Computed values

Calculations on Co5Al in Cmmm, orthorhombic with r²SCAN yield an unscreened Drude plasma frequency ħω_p of 5.83 eV, a smallest eigenvalue of the unscreened plasma frequency tensor of 5.34 eV, a plasmonic quality factor −ε1/ε2 at 633 nm of 0.38, a solar-weighted absorptance of an optically thick sample of 33 %, a VLT (10 nm film) of 23 % and an interband ε2 averaged over 800–2500 nm of 41.
With r²SCAN+rVV10, we obtain for Ba6SeS3Br2 in C2/m an unscreened Drude plasma frequency ħω_p of 3.29 eV, a smallest eigenvalue of the unscreened plasma frequency tensor of 3.20 eV, a lowest plasmon excitation energy of 1.66 eV, a width of the transparency window above the plasmon of 2.18 eV, a solar-weighted absorptance of an optically thick sample of 62 % and a VLT (10 nm film) of 97 %.
With r²SCAN, we obtain for Ag2Au8Zn3 in Cmmm, orthorhombic an unscreened Drude plasma frequency ħω_p of 6.40 eV, a smallest eigenvalue of the unscreened plasma frequency tensor of 5.41 eV, a plasmonic quality factor −ε1/ε2 at 633 nm of 1.7, a solar-weighted absorptance of an optically thick sample of 22 %, a VLT (10 nm film) of 37 % and a hyperbolic window width of 0.00 eV.
Calculations on MgPd2Cu in Fm-3m, cubic with r²SCAN yield an unscreened Drude plasma frequency ħω_p of 5.76 eV, a lowest plasmon excitation energy of 15.60 eV, a plasmonic quality factor −ε1/ε2 at 633 nm of 0.65, a solar-weighted absorptance of an optically thick sample of 35 %, a VLT (10 nm film) of 31 % and an interband ε2 averaged over 800–2500 nm of 28.